At the LDA level, monoclinic ordered MgTe₀.₅S₀.₅ (Cm) shows a polycrystalline shear modulus in the Voigt-Reuss-Hill approximation of 12.23 GPa, an E_Hill of 33.29 GPa, a Poisson's ratio (Voigt–Reuss–Hill average) of 0.361, an aggregate compressional wave velocity VP of 4.198 km/s, an isotropic aggregate VS of 1.955 km/s and a Debye temperature from elastic constants of 218.4 K. At the MACE-MPA-0 (machine-learned potential) level, Zr2Ru2Ir3Rh (Fmmm) shows a polycrystalline shear modulus in the Voigt-Reuss-Hill approximation of 117.4 GPa, an E_Hill of 302.5 GPa, a highest phonon frequency at q = 0 for the cell used in the calculation of 195.7 cm-1, a mixing enthalpy with respect to P4/mmm ZrRuIr₂ and P4/mmm ZrRuRh₂ of -0.488 meV/atom, a Poisson's ratio (Voigt–Reuss–Hill average) of 0.288 and an aggregate compressional wave velocity VP of 5.309 km/s. According to PET-OMat-S+D3(BJ) (machine-learned potential), orthorhombic SbAs₃Se₆ (Pmc2₁) has a polycrystalline shear modulus in the Voigt-Reuss-Hill approximation of 9.98 GPa, an E_Hill of 26.68 GPa, a highest phonon frequency at q = 0 for the cell used in the calculation of 252.5 cm-1, a mixing enthalpy with respect to Pnma Sb₂Se₃ and Pnma As₂Se₃ of 7.383 meV/atom and a Poisson's ratio (Voigt–Reuss–Hill average) of 0.337. According to MACE-MPA-0 (machine-learned potential), orthorhombic MnFe₄Co₂ (Fmm2) has a polycrystalline shear modulus in the Voigt-Reuss-Hill approximation of 82.92 GPa, an E_Hill of 214.8 GPa and a Poisson's ratio (Voigt–Reuss–Hill average) of 0.295. According to SevenNet-l3i5 (machine-learned potential), orthorhombic CuBSe₂ (Pna2₁) has a polycrystalline shear modulus in the Voigt-Reuss-Hill approximation of 32.31 GPa, an E_Hill of 84.15 GPa, a Poisson's ratio (Voigt–Reuss–Hill average) of 0.302, an aggregate compressional wave velocity VP of 4.532 km/s, an isotropic aggregate VS of 2.413 km/s and a Debye temperature from elastic constants of 309.9 K. According to GGA-PBEsol, orthorhombic As₂S₅ (Fdd2) has a polycrystalline shear modulus in the Voigt-Reuss-Hill approximation of 6.18 GPa, an E_Hill of 14.81 GPa and a Poisson's ratio (Voigt–Reuss–Hill average) of 0.198. According to MACE-MPA-0 (machine-learned potential), tetragonal PdNiP (P4/nmm) (remark: doubtful: the cell is unstable against strain in DFT) has a polycrystalline shear modulus in the Voigt-Reuss-Hill approximation of 26.18 GPa, an E_Hill of 73.95 GPa, a single-crystal elastic constant C11 of 154.3 GPa, a single-crystal elastic constant C12 of 122.2 GPa, a single-crystal elastic constant C13 of 115.5 GPa and a single-crystal elastic constant C33 of 303.1 GPa. At the PET-MAD-S 1.6 (machine-learned potential) level, orthorhombic InAlBSb₃ (Imm2) shows a polycrystalline shear modulus in the Voigt-Reuss-Hill approximation of 29.88 GPa, an E_Hill of 76.55 GPa, a Poisson's ratio (Voigt–Reuss–Hill average) of 0.281, an estimated Vickers hardness (empirical correlation) of 4.511 GPa, an aggregate compressional wave velocity VP of 4.295 km/s and an isotropic aggregate VS of 2.370 km/s. At the MACE-MPA-0 (machine-learned potential) level, orthorhombic HfSc₂Pt₂Ag₃ (Amm2) shows a polycrystalline shear modulus in the Voigt-Reuss-Hill approximation of 35.78 GPa, an E_Hill of 94.41 GPa, a highest phonon frequency at q = 0 for the cell used in the calculation of 203.2 cm-1, a mixing enthalpy with respect to P-62m Sc₃Pt₂Ag₃ and P-62m Hf₃Pt₂Ag₃ of -1.798 meV/atom, a Poisson's ratio (Voigt–Reuss–Hill average) of 0.320 and an aggregate compressional wave velocity VP of 3.582 km/s. At the PET-OMat-S (machine-learned potential) level, monoclinic VNbO₄ (C2/m) shows a polycrystalline shear modulus in the Voigt-Reuss-Hill approximation of 54.41 GPa, an E_Hill of 146.1 GPa, a highest phonon frequency at q = 0 for the cell used in the calculation of 839.5 cm-1, a Poisson's ratio (Voigt–Reuss–Hill average) of 0.343, an aggregate compressional wave velocity VP of 7.288 km/s and an isotropic aggregate VS of 3.567 km/s. According to r²SCAN, monoclinic Ga₄B₂N₄AsP (Cm) has a polycrystalline shear modulus in the Voigt-Reuss-Hill approximation of 113.0 GPa, an E_Hill of 278.3 GPa, a mixing enthalpy with respect to Imm2 Ga₂BN₂P and Imm2 Ga₂BN₂As of 1.629 meV/atom, a Poisson's ratio (Voigt–Reuss–Hill average) of 0.231, an estimated Vickers hardness (empirical correlation) of 17.06 GPa and an aggregate compressional wave velocity VP of 7.746 km/s. According to SevenNet-0 (machine-learned potential), monoclinic KNiCl₃ (C2/m) (remark: doubtful: it relaxed to a cell whose proportions differ from the given one's by over 8%) has a polycrystalline shear modulus in the Voigt-Reuss-Hill approximation of 4.17 GPa, an E_Hill of 11.03 GPa, a highest phonon frequency at q = 0 for the cell used in the calculation of 305.0 cm-1, a Poisson's ratio (Voigt–Reuss–Hill average) of 0.322, an aggregate compressional wave velocity VP of 2.608 km/s and an isotropic aggregate VS of 1.336 km/s. At the PET-OMat-S (machine-learned potential) level, Rb2MnI6 (Fm-3m) shows a polycrystalline shear modulus in the Voigt-Reuss-Hill approximation of 5.14 GPa, an E_Hill of 12.67 GPa, a single-crystal elastic constant C11 of 12.22 GPa, a single-crystal elastic constant C12 of 5.74 GPa, a single-crystal elastic constant C44 of 7.01 GPa and a Poisson's ratio (Voigt–Reuss–Hill average) of 0.233. At the GGA-PBEsol level, orthorhombic BaCa₂MgSe₄ (Cmcm) shows a polycrystalline shear modulus in the Voigt-Reuss-Hill approximation of 18.41 GPa, an E_Hill of 48.54 GPa and a Poisson's ratio (Voigt–Reuss–Hill average) of 0.318. At the PET-MAD-S 1.6+D3(BJ) (machine-learned potential) level, orthorhombic MgHg₂Te₃ (Imm2) shows a polycrystalline shear modulus in the Voigt-Reuss-Hill approximation of 11.23 GPa, an E_Hill of 30.81 GPa, a Poisson's ratio (Voigt–Reuss–Hill average) of 0.372, an aggregate compressional wave velocity VP of 2.904 km/s, an isotropic aggregate VS of 1.312 km/s and a Debye temperature from elastic constants of 135.6 K. According to PET-OMat-S (machine-learned potential), tetragonal RhAu₂Zn₃ (P4/mmm) has a polycrystalline shear modulus in the Voigt-Reuss-Hill approximation of 33.72 GPa, an E_Hill of 92.66 GPa, a single-crystal elastic constant C11 of 154.4 GPa, a single-crystal elastic constant C12 of 108.3 GPa, a single-crystal elastic constant C13 of 110.0 GPa and a single-crystal elastic constant C33 of 138.0 GPa. According to PET-MAD-S 1.6 (machine-learned potential), trigonal Pd₂CuIn (P3m1) has a polycrystalline shear modulus in the Voigt-Reuss-Hill approximation of 35.65 GPa, an E_Hill of 97.55 GPa, a single-crystal elastic constant C11 of 144.6 GPa, a single-crystal elastic constant C12 of 99.33 GPa, a single-crystal elastic constant C13 of 106.3 GPa and a single-crystal elastic constant C33 of 224.7 GPa. According to PET-OMat-S (machine-learned potential), Ta2Pt2AlIn (P-4m2) has a polycrystalline shear modulus in the Voigt-Reuss-Hill approximation of 67.74 GPa, an E_Hill of 179.1 GPa, a mixing enthalpy with respect to F-43m TaPtAl and F-43m TaPtIn of 7.517 meV/atom, a Poisson's ratio (Voigt–Reuss–Hill average) of 0.322, an aggregate compressional wave velocity VP of 4.510 km/s and an isotropic aggregate VS of 2.313 km/s. At the MACE-MPA-0 (machine-learned potential) level, ScHfTi6 (Amm2) shows a polycrystalline shear modulus in the Voigt-Reuss-Hill approximation of 40.11 GPa, an E_Hill of 107.5 GPa, a highest phonon frequency at q = 0 for the cell used in the calculation of 192.3 cm-1, a Poisson's ratio (Voigt–Reuss–Hill average) of 0.339, an aggregate compressional wave velocity VP of 5.361 km/s and an isotropic aggregate VS of 2.644 km/s. At the SevenNet-l3i5+D3(BJ) (machine-learned potential) level, rhombohedral AgHg₃SbO₆ (R-3c) shows a polycrystalline shear modulus in the Voigt-Reuss-Hill approximation of 21.52 GPa, an E_Hill of 56.94 GPa, a single-crystal elastic constant C11 of 84.59 GPa, a single-crystal elastic constant C12 of 42.46 GPa, a single-crystal elastic constant C13 of 34.60 GPa and a single-crystal elastic constant C33 of 90.64 GPa. According to SevenNet-l3i5 (machine-learned potential), orthorhombic MnCoAlB₂ (Amm2) has a polycrystalline shear modulus in the Voigt-Reuss-Hill approximation of 89.54 GPa, an E_Hill of 240.6 GPa, a Poisson's ratio (Voigt–Reuss–Hill average) of 0.344, an aggregate compressional wave velocity VP of 7.958 km/s, an isotropic aggregate VS of 3.885 km/s and a Debye temperature from elastic constants of 622.5 K. At the SevenNet-0 (machine-learned potential) level, tetragonal TiCo₄Ni₄ (I4/mmm) shows a polycrystalline shear modulus in the Voigt-Reuss-Hill approximation of 64.38 GPa, an E_Hill of 168.9 GPa, a single-crystal elastic constant C11 of 273.0 GPa, a single-crystal elastic constant C12 of 68.37 GPa, a single-crystal elastic constant C13 of 116.9 GPa and a single-crystal elastic constant C33 of 196.3 GPa. According to PET-OMat-S (machine-learned potential), orthorhombic Hf₂TaCo₄Ge₂Si₂ (Imm2) has a polycrystalline shear modulus in the Voigt-Reuss-Hill approximation of 105.6 GPa, an E_Hill of 265.5 GPa, a highest phonon frequency at q = 0 for the cell used in the calculation of 426.6 cm-1, a mixing enthalpy with respect to Immm Ta₃Co₄Ge₂Si₂ and Immm Hf₃Co₄Ge₂Si₂ of -15.45 meV/atom, a Poisson's ratio (Voigt–Reuss–Hill average) of 0.257 and an aggregate compressional wave velocity VP of 5.543 km/s. At the SevenNet-l3i5+D3(BJ) (machine-learned potential) level, monoclinic GaAl₃P₂Sb₂ (Cm) shows a polycrystalline shear modulus in the Voigt-Reuss-Hill approximation of 29.28 GPa, an E_Hill of 76.53 GPa, a Poisson's ratio (Voigt–Reuss–Hill average) of 0.307, an estimated Vickers hardness (empirical correlation) of 4.422 GPa, an aggregate compressional wave velocity VP of 5.197 km/s and an isotropic aggregate VS of 2.744 km/s. According to PET-OMat-S (machine-learned potential), trigonal FeCo₄Ni (P3m1) has a polycrystalline shear modulus in the Voigt-Reuss-Hill approximation of 83.34 GPa, an E_Hill of 208.8 GPa, a single-crystal elastic constant C11 of 284.8 GPa, a single-crystal elastic constant C12 of 120.1 GPa, a single-crystal elastic constant C13 of 54.56 GPa and a single-crystal elastic constant C33 of 251.9 GPa. At the PET-OMat-S (machine-learned potential) level, monoclinic ordered Hf₀.₅Ti₀.₅N (C2/m) shows a polycrystalline shear modulus in the Voigt-Reuss-Hill approximation of 145.9 GPa, an E_Hill of 365.2 GPa, a Poisson's ratio (Voigt–Reuss–Hill average) of 0.252, an aggregate compressional wave velocity VP of 6.692 km/s, an isotropic aggregate VS of 3.855 km/s and a Debye temperature from elastic constants of 577.4 K. According to EAM (force field), orthorhombic W₅Ag₃ (Immm) (remark: doubtful: it relaxed to a cell whose proportions differ from the given one's by over 8%) has a polycrystalline shear modulus in the Voigt-Reuss-Hill approximation of 82.70 GPa, an E_Hill of 221.8 GPa, a Poisson's ratio (Voigt–Reuss–Hill average) of 0.341, an aggregate compressional wave velocity VP of 4.731 km/s, an isotropic aggregate VS of 2.323 km/s and a Debye temperature from elastic constants of 303.1 K. According to PET-OMAD-S (machine-learned potential), YAu6Al (C2/m) has a polycrystalline shear modulus in the Voigt-Reuss-Hill approximation of 19.29 GPa, an E_Hill of 55.10 GPa, a Poisson's ratio (Voigt–Reuss–Hill average) of 0.428, an aggregate compressional wave velocity VP of 3.183 km/s, an isotropic aggregate VS of 1.127 km/s and a Debye temperature from elastic constants of 146.2 K. At the PET-MAD-S 1.6 (machine-learned potential) level, monoclinic Ga₄AlIn₃As₆Sb₂ (Cm) shows a polycrystalline shear modulus in the Voigt-Reuss-Hill approximation of 31.12 GPa, an E_Hill of 78.79 GPa, a highest phonon frequency at q = 0 for the cell used in the calculation of 324.1 cm-1, a mixing enthalpy with respect to Cmm2 Ga₂Al₂As₃Sb and Cmm2 Ga₂In₂As₃Sb of 6.142 meV/atom, a Poisson's ratio (Voigt–Reuss–Hill average) of 0.266 and an estimated Vickers hardness (empirical correlation) of 4.700 GPa. According to MACE-MPA-0 (machine-learned potential), CaLaAgSe3 (P21/m) has a polycrystalline shear modulus in the Voigt-Reuss-Hill approximation of 17.39 GPa, an E_Hill of 46.03 GPa, a Poisson's ratio (Voigt–Reuss–Hill average) of 0.323, an aggregate compressional wave velocity VP of 3.547 km/s, an isotropic aggregate VS of 1.813 km/s and a Debye temperature from elastic constants of 200.6 K. According to GGA-PBEsol, tetragonal InN (P4₂/mnm) has a polycrystalline shear modulus in the Voigt-Reuss-Hill approximation of 44.71 GPa, an E_Hill of 119.9 GPa, a single-crystal elastic constant C11 of 159.9 GPa, a single-crystal elastic constant C12 of 95.00 GPa, a single-crystal elastic constant C13 of 100.6 GPa and a single-crystal elastic constant C33 of 234.2 GPa. At the MACE-MPA-0 (machine-learned potential) level, hexagonal MnMoP₂ (P6₃/mmc) shows a polycrystalline shear modulus in the Voigt-Reuss-Hill approximation of 113.5 GPa, an E_Hill of 278.3 GPa, a single-crystal elastic constant C11 of 262.3 GPa, a single-crystal elastic constant C12 of 92.74 GPa, a single-crystal elastic constant C13 of 122.3 GPa and a single-crystal elastic constant C33 of 344.9 GPa.